crystal; space group; theory; site moments (Am) [μB]; site moments (Ta) [μB]
Na5AmTaP4; Cc; r2SCAN meta-GGA; 6.38; 0.08